Relaxed structures from a DFT study of these cases:
- an O vacancy with added 2 H near the interface of SiO2 on Si0.5Ge0.5(001) strained to Si
- an O vacancy near the interface of SiO2 on Si0.5Ge0.5(001) strained to Si

They can include metastable forms and reference structures, such as a clean host or a free molecule. Learned potentials proposed many of the starting structures, and made any amorphous part.

A periodic cell (Ge44H8O68Si89, charge +1, net moment 1 μB), relaxed in HSE06:
209
Lattice="10.8886 0 0 0 10.8886 0 0.5626 0.159 30.5215" pbc="T T T"
O 2.878 8.137 0.152
O 8.383 2.657 0.271
Si 4.399 4.15 0.635
Si 1.705 7.068 0.598
Si 3.945 9.3 0.639
Si 1.325 1.206 0.707
Si 7.286 1.533 0.769
Si 7.515 7.332 0.776
Si 9.145 9.093 0.752
Si 9.454 3.768 0.851
Si 2.813 5.39 1.885
Ge 5.718 2.786 2.046
Si 8.321 5.479 2.007
Ge 0.144 8.217 1.965
Ge 5.633 8.21 1.952
Si 2.809 10.847 2.011
Si 8.282 10.807 2.119
Ge 0.125 2.616 2.173
Ge 4.219 6.751 3.318
Ge 4.218 1.369 3.354
Si 1.548 4.067 3.398
Ge 9.722 6.777 3.43
Si 1.496 9.528 3.438
Si 7.026 4.142 3.471
Si 6.89 9.537 3.487
Ge 9.633 1.248 3.554
Si 2.887 8.158 4.746
Si 2.899 2.748 4.788
Si 8.332 2.749 4.846
Ge 0.181 5.379 4.848
Ge 5.569 5.415 4.835
Si 8.317 8.178 4.792
Ge 0.153 10.79 4.93
Ge 5.536 10.883 4.865
Ge 1.56 1.364 6.223
Ge 6.974 1.376 6.236
Si 4.208 4.061 6.235
Ge 1.58 6.796 6.211
Ge 6.988 6.808 6.221
Si 4.163 9.495 6.216
Si 9.672 4.051 6.25
Si 9.619 9.466 6.271
Si 2.884 5.401 7.629
Si 8.314 5.389 7.614
Ge 0.162 8.151 7.636
Ge 5.588 8.199 7.625
Si 2.85 10.833 7.624
Si 8.297 10.849 7.632
Ge 0.169 2.728 7.657
Ge 5.599 2.748 7.653
Ge 4.199 1.327 9.014
Si 1.57 4.061 9.039
Si 6.998 4.077 9.05
Ge 9.667 6.744 9.026
Ge 4.211 6.791 9.043
Si 1.521 9.51 9.042
Si 6.963 9.534 9.042
Ge 9.64 1.333 9.051
Si 2.903 2.723 10.43
Ge 5.608 5.4 10.449
Ge 11.068 5.366 10.441
Si 2.865 8.188 10.44
Si 8.315 8.157 10.375
Si 8.319 2.74 10.461
Ge 11.029 10.83 10.461
Ge 5.568 10.861 10.454
Ge 1.573 1.34 11.834
Si 4.232 4.052 11.848
Ge 7.011 6.803 11.832
Si 9.605 9.467 11.8
Ge 6.927 1.391 11.869
Si 9.698 4.045 11.856
Ge 1.556 6.77 11.851
Si 4.179 9.529 11.856
Si 2.929 5.384 13.246
Si 8.373 5.415 13.212
Ge 10.97 8.12 13.206
Ge 5.593 8.194 13.209
Si 8.231 10.784 13.158
Ge 11.089 2.705 13.258
Si 2.863 10.854 13.291
Ge 5.565 2.784 13.364
Ge 9.643 1.197 14.489
Si 1.484 9.425 14.565
Si 6.916 9.524 14.65
Si 1.593 4.08 14.651
Si 7.098 4.125 14.66
Ge 4.298 6.767 14.658
Ge 9.618 6.78 14.722
Ge 4.159 1.361 14.783
Si 8.419 2.65 15.902
Si 10.972 10.705 15.894
Si 2.828 8.122 15.955
Ge 11.093 5.395 16.055
Ge 5.994 5.692 16.115
Si 8.281 8.256 16.068
Ge 5.597 10.862 16.138
Si 3.003 2.941 16.19
O 1.094 0.912 16.582
Si 4.351 4.515 17.146
Si 10.083 3.612 17.23
Si 7.295 1.186 17.309
Si 3.967 9.585 17.346
Si 1.669 6.689 17.386
Si 9.413 9.789 17.385
Si 0.818 2.022 17.728
O 2.325 2.667 17.722
Ge 6.963 7.232 17.793
O 8.385 0.096 17.855
H 2.709 5.755 17.966
H 3.039 10.536 18.015
O 6.775 2.053 18.612
H 9.618 4.013 18.57
O 0.973 7.455 18.639
O 4.897 3.916 18.782
O 9.799 9.039 18.794
Si 5.315 8.571 18.901
O 11.233 1.225 19.052
Si 6.415 3.36 19.43
H 4.153 3.721 19.386
O 7.506 4.522 19.37
O 9.588 6.448 19.502
Si 10.541 7.774 19.483
Si 8.009 6.072 19.672
O 5.907 9.87 19.73
O 4.759 7.535 20.055
Si 10.968 1.269 20.642
O 5.947 3.034 20.906
O 9.383 1.254 21.025
O 11.009 8.193 20.966
O 0.772 2.632 21.136
Si 5.663 10.419 21.237
O 4.646 0.787 21.331
O 3.376 3.072 21.328
O 7.744 6.288 21.262
O 0.73 10.812 21.27
Si 4.589 7.686 21.669
Si 4.754 2.336 21.762
O 7.07 10.952 21.786
O 1.66 4.988 21.889
Si 10.944 9.491 21.928
Si 1.899 3.378 22.002
O 3.061 7.304 22.017
Si 8.613 0.325 22.126
O 4.993 9.205 22.075
O 9.372 9.791 22.179
O 5.54 6.676 22.478
Si 7.029 6.106 22.713
Si 2.346 6.11 22.84
O 6.978 4.548 23.165
O 5.172 2.572 23.291
O 0.801 9.198 23.314
O 1.792 2.762 23.478
O 8.697 1.043 23.554
O 3.482 5.291 23.64
O 1.315 6.712 23.908
O 7.732 6.957 23.887
Si 6.186 3.52 24.147
H 2.126 3.221 24.256
Si 0.668 8.081 24.474
O 10.021 7.778 24.767
Si 8.074 1.226 25.027
O 7.16 2.561 24.99
O 5.324 4.391 25.192
Si 3.903 5.143 25.185
Si 8.599 7.23 25.232
O 7.196 10.802 25.422
O 2.728 4.206 25.798
O 1.384 8.599 25.8
O 4.019 6.588 25.866
O 9.313 1.462 26.027
O 8.76 5.83 26.037
O 7.955 8.374 26.181
O 5.442 8.829 26.215
Si 6.88 9.562 26.431
H 2.81 10.611 26.355
O 0.77 2.669 26.663
Si 4.547 7.678 26.944
Si 2.147 9.445 26.949
Si 2.039 3.558 27.114
Si 10.164 2.237 27.156
O 9.385 3.622 27.497
Si 8.996 5.2 27.513
O 3.265 8.432 27.578
O 3.148 2.635 27.829
O 5.318 4.166 27.931
O 6.91 10.192 27.924
O 5.42 6.846 28.031
O 1.626 4.767 28.084
O 1.083 9.954 28.054
O 10.207 6.039 28.215
O 5.39 1.467 28.284
O 7.621 5.373 28.333
O 10.349 1.177 28.371
Si 4.587 2.843 28.533
Si 6.04 5.462 28.608
Si 6.167 0.242 29.015
Si 0.602 5.527 29.07
Si 11.015 10.759 29.079
O 9.912 9.738 29.695
O 1.44 6.702 29.794
O 5.119 10.215 29.841
H 7.779 7.254 29.869
O 7.263 0.917 29.981
O 4.414 3.164 30.11
O 10.924 4.467 30.134
H 2.493 2.237 30.228
O 5.773 5.391 30.21
O 0.946 0.324 30.387
